Formula	Space group	Functional	ΔE_mix vs. P-62m ZrO and P-62m HfO [meV atom⁻¹]
Hf5ZrO6	P-6	DFT-HSE06	-4.260